Li2CaY3S6 (space group C2/m) | PET-OMat-S (machine-learned potential) | Hill-averaged shear modulus G_H: 36.70 GPa | isotropic Young's modulus in the Voigt–Reuss–Hill (VRH) scheme: 90.60 GPa | ν_H: 0.234 | longitudinal wave velocity of the polycrystalline aggregate: 5.597 km s⁻¹ | transverse elastic wave velocity in the polycrystal: 3.297 km s⁻¹ | Debye temperature from elastic wave velocities: 394.1 K
Hf3Y4 (space group I4/mmm) | hybrid DFT (HSE06) | mean atomic volume: 28.5 Å³ per atom
Br2I4NbRb2 (space group C2/m), ε_[100] = +1.5%, uniaxial | DFT (r2SCAN) | theoretical band-gap energy: 0.00 eV
GeO4Si (space group Cmmm) | SevenNet-l3i5 (machine-learned potential) | formation enthalpy: -2.10 eV atom⁻¹
Ni2Sn3 (space group P-3m1) | MACE-MPA-0 (machine-learned potential) | formation enthalpy: -0.08 eV atom⁻¹
Ti3TaC3 (space group Cmcm) | DFT (PBEsol) (remark: without LO-TO splitting) | ω_max(Γ): 686 cm⁻¹
Au2NiPd3 (space group P4/mmm), ISPIN = 1 | WC (remark: doubtful: it includes the strain energy of another functional's geometry) | E − E(FM start): 107.2 meV per Ni atom
Hf2SSe7Zr2 (space group P3m1), (0001) biaxial strain, ε = +3% | r2SCAN+rVV10 | strain energy E_s: 19.17 meV atom⁻¹ | mean in-plane stress (negative in compression): 3.958 GPa
As4Fe2MoV (space group Pm) | DFT (r2SCAN) | theoretical band-gap energy: 0.00 eV
Co5Si (space group P-62m) | DFT (PBEsol) | ρ_calc: 8.685 g cm⁻³ | mean nearest-neighbour distance: 2.433 Å | a: 4.241 Å | length of lattice vector c: 3.962 Å | mean distance between the cobalt site and the 12 closest atoms: 2.441 Å
In2SSn (space group I-42d), (001) plane strained biaxially by +4.5%, remaining dimensions unchanged | MACE-MPA-0+D3(BJ) (machine-learned potential) | strain energy E_s: 36.78 meV atom⁻¹ | mean in-plane stress (negative in compression): 3.848 GPa
CoPd2PtTe6 (space group R-3), under 1.5 GPa | HSE12s | mean atomic volume: 22.4 Å³ per atom
Mg4S2Se3Sn (space group R-3m) | DFT (PBEsol) | formation enthalpy: -1.14 eV atom⁻¹
C10H4N2S2 (space group P2_1/c) | rVV10 | theoretical band-gap energy: 1.72 eV
Ag2CuFrS2 (space group C2/m) | DFT (r2SCAN) | transverse elastic wave velocity in the polycrystal: 1.226 km s⁻¹ | Debye temperature from elastic wave velocities: 128.8 K
CuF6Pb (space group P-3) | N12 (remark: doubtful) | theoretical band-gap energy: 0.00 eV